Calculated properties

zinc-blende ZnS [F-43m], Sn on Zn's site by G0W0 from r2SCAN + r2SCAN relaxation energies (remark: the host's gap may be too narrow; not converged with the cell's size; not checked against measurements) → transition level above valence band (+2/+1) 1.73 eV, transition level above valence band (+1/0) 2.04 eV
a-HfO<sub>2</sub> functionalized with OH at 6.7 groups/nm², surface O atom (bonded to H and Hf, and to Ti of the adsorbate; level with the adsorbate-free surface's top heavy atom; one of 2 alike) beside intact adsorbed TiI4, adsorbed at an areal density of 0.84/nm² by r2SCAN ΔSCF on r2SCAN+rVV10 geometries (remark: its lab check passed, but had no case like this; one small patch, and a learned potential made the glass) → core-level O 1s binding energy (from the vacuum level of the adsorbate-free surface, calibrated to one measured line) 536.21 eV, core-level O 1s binding-energy shift (relative to the substrate's own line) 1.86 eV, initial-state part of the O 1s shift (relative to the substrate's own line) 1.19 eV, final-state (screening) part of the O 1s shift (relative to the substrate's own line) 0.67 eV